Calculated properties

AgGa₆Mg₅ (space group Immm) / DFT-r2SCAN / DOS at the Fermi level 0.32 per eV per atom
RhPd3Pt2 (space group P4/mmm) / DFT-r2SCAN / DOS at the Fermi level 1.40 per eV per atom